Crystal; System; Functional; Remark; Result
densified vitreous SiO2; one HF molecule, at the bottleneck of one simulation cell, within a ring of 10 Si and 10 O, centered 2.1 Å from the nearest atom of the unperturbed glass, shortest contact H···O 1.61 Å; r2SCAN+rVV10; "not checked against measurements; the glass is a bond-switching model"; "gas permeation barrier, taken as the maximum insertion energy along the easiest path through the glass with respect to the free gas 0.25 eV; bottleneck energy of the easiest diffusion path through the glass, relative to the most stable site 0.77 eV; ZPE correction to the activation energy of permeation 0.08 eV"
porous OSG low-k dielectric (SiCOH) with Si:CH3 = 3:2 (represented by Si27C18O45H54); one CO2 molecule; r2SCAN+rVV10; "not checked against measurements; the glass is a bond-switching model; in some cells the gas only turns or shifts at the saddle, or the top is approximate, as no saddle converged, or a lower path may be missing, or one of the path's saddles is unconfirmed, so the barrier may be too low"; "permeation energy barrier ΔE_perm (top of the easiest pathway through the glass, with the free gas as zero), median value for 5 cells -0.20 eV; ZPE-corrected permeation barrier (highest point on the lowest-barrier path through the glass, relative to the free gas, median of 5 cells) -0.19 eV; overall diffusion barrier along the optimal minimum-energy path (MEP) through the glass, referenced to the lowest-energy site (5-cell median) 0.21 eV; ZPE-corrected E_a for diffusion (energy maximum on the lowest-barrier route through the amorphous solid, relative to the deepest site, median of 5 cells) 0.21 eV"
Si28B6P4O75 glass (a borophosphosilicate with Si, B and P in the atomic proportions 14:3:2); one H2 molecule, at the bottleneck in one glass model, encircled by 4 Si, 1 B, 2 P and 7 O atoms, centred 1.96 Å from the closest atom of the undistorted host, tightest contact 2.35 Å from guest H to host O; r2SCAN on r2SCAN+rVV10 geometries; "not checked against measurements; the glass is a bond-switching model"; "gas permeation barrier, taken as the maximum insertion energy along the easiest path through the glass with respect to the free gas 0.58 eV; bottleneck energy of the easiest diffusion path through the glass, relative to the most stable site 0.63 eV"
C96H54 model of a-C:H at 36 at% H; one HCl molecule, bottleneck of one simulation box, all-C ring of size 25, nearest atom of the unperturbed glass 1.47 Å from the center, minimum guest–host separation r(H···H) = 1.94 Å; r2SCAN+rVV10; "not checked against measurements; the glass is a bond-switching model; for the intact gas, which may also react with the glass"; "gas permeation barrier, taken as the maximum insertion energy along the easiest path through the glass with respect to the free gas 2.20 eV; bottleneck energy of the easiest diffusion path through the glass, relative to the most stable site 2.05 eV; ZPE correction to the activation energy of permeation 0.08 eV"